Computed values

crystal  symmetry  system  functional  remark  result
AuAl2  Fm-3m  P migration by the interstitial mechanism, at rest P takes a site of Au and pushes that atom out, under 1 bar each of PH3 and H2, as if the solution stayed dilute and no compound formed  RPBE + harmonic transition-state theory on rescaled r²SCAN geometries and vibrations  not checked against measurements; the lowest interstitial has a host atom off its site, which may take a high barrier to reach; in the undisturbed crystal it would dissolve less, bind to vacancies more strongly and perhaps move faster; reaching this path from the most stable site may cost more  log₁₀[Φ/(atoms m⁻¹ s⁻¹)] at 100 °C -13.3; log₁₀[Φ/(atoms m⁻¹ s⁻¹)] at 400 °C 3.3; log₁₀[Φ/(atoms m⁻¹ s⁻¹)] at 800 °C 11.1
Pd  No. 225  interstitial F (F_i) diffusion, F2 atmosphere at 1 bar, treated as a dilute solid solution with no compound precipitation  PBEsol + harmonic transition-state theory on rescaled r²SCAN geometries and vibrations  not checked against measurements; run without spin, though r2SCAN would give the crystal moments  log₁₀[Φ/(atoms m⁻¹ s⁻¹)] at 100 °C -9.0; log₁₀[Φ/(atoms m⁻¹ s⁻¹)] at 400 °C 3.4; log₁₀[Φ/(atoms m⁻¹ s⁻¹)] at 800 °C 9.2
Ti5Si3  P63/mcm  Br migration by the interstitial mechanism, in the fastest direction, along [001], under 1 bar of Br2, as if the solution stayed dilute and no compound formed  r²SCAN+rVV10 + harmonic transition-state theory on rescaled r²SCAN geometries and vibrations  not checked against measurements; one saddle of the network is mostly a move of host atoms, with an assumed prefactor  log₁₀[Φ/(atoms m⁻¹ s⁻¹)] at 400 °C -1.8; log₁₀[Φ/(atoms m⁻¹ s⁻¹)] at 800 °C 5.0
TiSi2  No. 63  interstitial Ar (Ar_i) diffusion, along [001] (fastest), Ar displacing Si from its site, under 1 bar of argon, dilute solution, no compound assumed  r²SCAN+rVV10 + harmonic transition-state theory on rescaled r²SCAN geometries and vibrations  not checked against measurements; the lowest interstitial has a host atom off its site, which may take a high barrier to reach; the small cell strains the interstitial, raising its energy; the small cell strains the saddle, raising its energy; the barrier within one plane is at rougher settings; one saddle of the network is mostly a move of host atoms, with an assumed prefactor; one hop wasn't confirmed by a DFT saddle, so a barrier may be higher; a lower path may have been missed; reaching this path from the most stable site may cost more  log₁₀[Φ/(atoms m⁻¹ s⁻¹)] at 100 °C -142.9; log₁₀[Φ/(atoms m⁻¹ s⁻¹)] at 400 °C -72.6; log₁₀[Φ/(atoms m⁻¹ s⁻¹)] at 800 °C -40.0
ZrSi2  Cmcm  O migration by the interstitial mechanism, in the fastest direction, along [100], under 1 bar of O2, as if the solution stayed dilute and no compound formed  r²SCAN + harmonic transition-state theory  not checked against measurements; an unconverged hop may be higher; beyond the dilute limit, so only a formal value  log₁₀[Φ/(atoms m⁻¹ s⁻¹)] at 100 °C 26.6; log₁₀[Φ/(atoms m⁻¹ s⁻¹)] at 400 °C 22.6; log₁₀[Φ/(atoms m⁻¹ s⁻¹)] at 800 °C 20.9
TiAlN2  No. 141  interstitial Cl (Cl_i) diffusion, Cl on the N site with that N atom displaced, fastest direction, in the (001) plane, 1 bar Cl2, dilute limit, no compound formation  RPBE + harmonic transition-state theory on rescaled r²SCAN geometries and vibrations  not checked against measurements; the small cell strains the interstitial, raising its energy; the small cell strains the saddle, raising its energy; a lower path may have been missed  log₁₀[Φ/(atoms m⁻¹ s⁻¹)] at 100 °C -125.2; log₁₀[Φ/(atoms m⁻¹ s⁻¹)] at 400 °C -61.8; log₁₀[Φ/(atoms m⁻¹ s⁻¹)] at 800 °C -32.4
WC  P-6m2  Cl migration by the interstitial mechanism, at rest Cl takes a site of C and pushes that atom out, in the fastest direction, nearly isotropic, under 1 bar of Cl2, as if the solution stayed dilute and no compound formed  r²SCAN + harmonic transition-state theory  not checked against measurements; the small cell strains the interstitial, raising its energy; the small cell strains the saddle, raising its energy; a lower path may have been missed  log₁₀[Φ/(atoms m⁻¹ s⁻¹)] at 100 °C -164.8; log₁₀[Φ/(atoms m⁻¹ s⁻¹)] at 400 °C -83.4; log₁₀[Φ/(atoms m⁻¹ s⁻¹)] at 800 °C -45.7
TiAl3  I4/mmm  S migration by the interstitial mechanism, in the fastest direction, within the (001) plane, under 1 bar of S2, as if the solution stayed dilute and no compound formed  r²SCAN+rVV10 + harmonic transition-state theory on rescaled r²SCAN geometries and vibrations  not checked against measurements; one saddle of the network is mostly a move of host atoms, with an assumed prefactor  log₁₀[Φ/(atoms m⁻¹ s⁻¹)] at 100 °C -8.8; log₁₀[Φ/(atoms m⁻¹ s⁻¹)] at 400 °C 2.7; log₁₀[Φ/(atoms m⁻¹ s⁻¹)] at 800 °C 8.1
RuSi  Pm-3m  Ar migration by the interstitial mechanism, at rest Ar takes a site of Si and pushes that atom out, under 1 bar of Ar, as if the solution stayed dilute and no compound formed  PBEsol + harmonic transition-state theory on rescaled r²SCAN geometries and vibrations  not checked against measurements; the small cell strains the interstitial, raising its energy; the small cell strains the saddle, raising its energy  log₁₀[Φ/(atoms m⁻¹ s⁻¹)] at 100 °C -180.7; log₁₀[Φ/(atoms m⁻¹ s⁻¹)] at 400 °C -93.4; log₁₀[Φ/(atoms m⁻¹ s⁻¹)] at 800 °C -52.9